Simulation summary

A neutral S-on-Te antisite (S_Te) in PtSTe (#164) (24-atom host supercell, chemical potentials taken from the elemental phases) was studied in r²SCAN+D3(BJ), where its defect formation energy equals -0.21 eV. Within PET-OMat-S+D3(BJ) (machine-learned potential), a neutral Te-on-In antisite in InGa3TeSe3 (P3m1) (under -0.75% of biaxial strain in the (0001) plane (on the ordered crystal's own axes), 32-atom cell, from the pure elements) is found to have a defect formation energy of 2.12 eV. Within DFT-LDA, a neutral Te-on-W antisite (next to 6 S) in W2S3Te (P3m1) (24-atom cell, from the pure elements) (remark: doubtful: it includes the strain energy of another functional's geometry) is found to have a defect formation energy of 5.10 eV. The neutral S vacancy (V_S) in ZrSSe (#156) (27-atom host supercell, chemical potentials taken from the elemental phases) was studied in rev-vdW-DF2, where its defect formation energy equals 3.58 eV. A neutral Mg-on-Ti antisite (Mg_Ti) in a sheet of magnesium titanium trioxide (30-atom host supercell, chemical potentials taken from the elemental phases) was studied in SevenNet-l3i5 (machine-learned potential) (remark: doubtful), where its defect formation energy equals 6.25 eV. A neutral Nb-on-Ta antisite in TaNbC (P3m1) (27-atom cell, from the pure elements) was studied in GGA-PBE, where its defect formation energy equals 0.14 eV. A neutral O interstitial (Oᵢ) in ordered Sn₀.₇₅Si₀.₂₅O₂ (#65) (24-atom host supercell, chemical potentials taken from the elemental phases) was studied in MS2 (remark: doubtful: it includes the strain energy of another functional's geometry), where its defect formation energy equals 1.83 eV. The neutral Ir vacancy (V_Ir) in intermetallic IrCo (#166) (-1.5% equibiaxial strain in (0001) ∥ cubic {111}, supercell size: 32 atoms, μ at the Ir-rich limit) was studied in MACE-MPA-0 (machine-learned potential) (remark: not the ground state), where its defect formation energy equals 1.75 eV. The neutral Ti vacancy (V_Ti) in Heusler TiNi₂Al (32-atom host supercell, chemical potentials taken from the elemental phases) was studied in WC (remark: doubtful: it includes the strain energy of another functional's geometry), where its defect formation energy equals 2.96 eV. A neutral Ir interstitial (Irᵢ) in anatase iridium(IV) oxide (#141) (O-rich limit, 30-atom supercell) was studied in MACE-MPA-0 (machine-learned potential), where its defect formation energy equals 5.60 eV. A neutral S vacancy in TaSnS2 (P63/mmc) (32-atom cell, from the pure elements) was studied in GGA-PBEsol, where its defect formation energy equals 3.54 eV. Within PBEsol+D3, a neutral Ga-on-Se antisite (site 4 of 4) in Ga2SeS (P3m1) (48-atom cell, from the pure elements) (remark: doubtful: it includes the strain energy of another functional's geometry) is found to have a defect formation energy of 3.13 eV. Within DFT-LDA, the neutral Al vacancy (V_Al) (site 2 of 2) in indium gallium aluminum arsenide (In₂GaAl₃As₆) (#12) (36-atom host supercell, chemical potentials taken from the elemental phases) is found to have a defect formation energy of 1.40 eV. Within PBE+D3, the neutral Li vacancy (V_Li) in intermetallic LiHg (#166) (Li-rich limit, 32-atom supercell) (remark: doubtful: it includes the strain energy of another functional's geometry) is found to have a defect formation energy of 1.02 eV. Within DFT-LDA, a neutral interstitial H atom (Hᵢ) in ordered MoSe₀.₂₅Te₁.₇₅ (#156) (36-atom host supercell, chemical potentials taken from the elemental phases) (remark: doubtful: it includes the strain energy of another functional's geometry) is found to have a defect formation energy of 0.40 eV. Within MACE-MPA-0 (machine-learned potential), a neutral Mg vacancy in CaMg3O8 (R-3) (24-atom cell, from the pure elements) is found to have a defect formation energy of 6.85 eV. A neutral Y-on-Pb antisite in YAuPb (F-43m) (24-atom cell, from the pure elements) was studied in GGA-PBE, where its defect formation energy equals 1.15 eV. The neutral Cu vacancy (V_Cu) in intermetallic AgCuAl (#156) (27-atom host supercell, chemical potentials taken from the elemental phases) was studied in PBE+rVV10L (remark: doubtful: it includes the strain energy of another functional's geometry), where its defect formation energy equals 0.82 eV. Within PET-OMAD-S (machine-learned potential), the neutral Ge vacancy (V_Ge) (site 1 of 2) in Si₂CGe (#6) (32-atom host supercell, chemical potentials taken from the elemental phases) is found to have a defect formation energy of 1.19 eV. Within GGA-PBE, the neutral B vacancy (V_B) (3-fold site) in BaB₂S₄ (#9) (28-atom host supercell, chemical potentials taken from the elemental phases) (remark: doubtful: it includes the strain energy of another functional's geometry) is found to have a defect formation energy of 2.70 eV. Within GGA-PBEsol, a neutral interstitial N atom (Nᵢ) in platinum (#225) (27-atom host supercell, chemical potentials taken from the elemental phases) is found to have a defect formation energy of 2.32 eV. A neutral Ga interstitial (Gaᵢ) in gallium monoarsenide (#119) ((001) biaxial strain ε = -3%, 32-atom cell, As-rich limit) was studied in GGA-PBEsol, where its defect formation energy equals 3.47 eV. The neutral Si vacancy (V_Si) (site 2 of 4) in ordered Sn₀.₂Si₀.₈C (#156) (30-atom host supercell, chemical potentials taken from the elemental phases) was studied in DFT-LDA (remark: doubtful: it includes the strain energy of another functional's geometry), where its defect formation energy equals 7.68 eV. Within GGA-PBEsol, the neutral Co vacancy (V_Co) in cobalt nickel silicide (CoNi₂Si₆) (#12) (36-atom host supercell, chemical potentials taken from the elemental phases) is found to have a defect formation energy of 3.40 eV. Within DFT-LDA, the neutral Au vacancy (V_Au) (next to 4 Cd and 8 Ni) in intermetallic Ni₃Au₂Cd₃ (#47) (32-atom host supercell, chemical potentials taken from the elemental phases) (remark: doubtful: it includes the strain energy of another functional's geometry) is found to have a defect formation energy of 2.22 eV. The neutral Y vacancy (V_Y) in yttrium indium nitride (YIn₃N₄) (#221) (32-atom host supercell, chemical potentials taken from the elemental phases) was studied in MACE-MPA-0 (machine-learned potential), where its defect formation energy equals 7.65 eV. Within GGA-PBE, a neutral interstitial O atom (Oᵢ) in ordered Sn₀.₂₅Si₀.₂₅Ge₀.₅ (#115) (32-atom host supercell, chemical potentials taken from the elemental phases) is found to have a defect formation energy of -2.31 eV. Within GGA-PBE, a neutral interstitial O atom (Oᵢ) in ordered HgS₀.₅Se₀.₅ (#156) (36-atom host supercell, chemical potentials taken from the elemental phases) is found to have a defect formation energy of -0.20 eV. The neutral O vacancy (V_O) in barium metaantimonate (#162) (27-atom host supercell, chemical potentials taken from the elemental phases) was studied in GGA-PBE (remark: doubtful: it includes the strain energy of another functional's geometry), where its defect formation energy equals 2.98 eV. A neutral O interstitial (Oᵢ) in Al₂AsPO₈ (#82) (24-atom host supercell, chemical potentials taken from the elemental phases) was studied in AM05 (remark: doubtful: it includes the strain energy of another functional's geometry), where its defect formation energy equals 1.81 eV. The neutral C vacancy (V_C) in 3C-carborundum (Si-rich limit, 32-atom supercell) was studied in SevenNet-0 (machine-learned potential), where its defect formation energy equals 2.44 eV. Within PET-OMAD-S (machine-learned potential), the neutral Hf vacancy (V_Hf) (site 1 of 2) in ordered Hf₀.₇₅Ti₀.₂₅N (#139) (32-atom host supercell, chemical potentials taken from the elemental phases) is found to have a defect formation energy of 2.91 eV.